With HSE06, we obtain for the (001) surface plane of tetragonal Au8Sn (I4/mmm) (4.1 Å thick layer) a density of states within about 0.2 eV of the Fermi level of 0.237 states/eV per atom.
With HSE06, we obtain for a thin film exposing the (110) face of NbWMo (film thickness ca. 8 Å, Miller–Bravais indices {10-10} in the underlying hexagonal lattice) a density of states within about 0.2 eV of the Fermi level of 0.617 states/eV per atom.
With TM, we obtain for tetragonal Ca5Au4Ge (P4/mmm) a density of states within about 0.2 eV of the Fermi level of 0.578 states/eV per atom.
With HSE12s, we obtain for the (100) surface plane of tetragonal GaBi2 (I4/mmm) (9.3 Å thick layer) a density of states within about 0.2 eV of the Fermi level of 0.410 states/eV per atom.